First-principles data

| Compound | Space group | Functional | Result |
|---|---|---|---|
| CaZn3Al2 | P6/mmm | r2SCAN | (ρλ)_max (worst transport axis) 15.0 ×10⁻¹⁶ Ω m² |
| Ag3Te2 | P4mm | r2SCAN+rVV10 | (ρλ)_max (worst transport axis) 29.4 ×10⁻¹⁶ Ω m² |
| Sc3Co5B2 | P4/mbm | r2SCAN | (ρλ)_max (worst transport axis) 40.5 ×10⁻¹⁶ Ω m²; current spin polarization 6 % |
| SrMg3Zn2 | P6/mmm | r2SCAN | (ρλ)_max (worst transport axis) 19.6 ×10⁻¹⁶ Ω m² |
| Sc4AuCSb | Cmcm | r2SCAN | (ρλ)_max (worst transport axis) 47.4 ×10⁻¹⁶ Ω m² |
| SrZn12 | I4/mmm | r2SCAN | (ρλ)_max (worst transport axis) 17.9 ×10⁻¹⁶ Ω m² |
| YbPtIn2 | Cmcm | r2SCAN | (ρλ)_max (worst transport axis) 16.9 ×10⁻¹⁶ Ω m² |
| SrFeNiP2 | I-4m2 | r2SCAN | (ρλ)_max (worst transport axis) 62.1 ×10⁻¹⁶ Ω m² |